[HSE06 on r²SCAN geometries] InGaZnO4 (amorphous, quench rate = 3 K/ps), O atom (bonded to 1 In, 1 Ga and 1 Zn; 3.34 Å from the defect) at interstitial H (charge +1; as a hydroxyl; nearest metals Ga at 2.3 Å, Ga at 2.6 Å, In at 2.8 Å, In at 3.1 Å and In at 3.1 Å) (remark: such values missed their lab check; a learned potential made the glass): quadrupole coupling C_Q of ¹⁷O = 5.80 MHz